{"formula": "Ag₂CaGeS₄", "sg": "No. 23", "xc": "DFT (r2SCAN)", "conduction-band effective mass along a [m_0]": 0.20, "electron effective mass along c [m_0]": 0.27, "electron m* (∥ b) [m_0]": 0.50}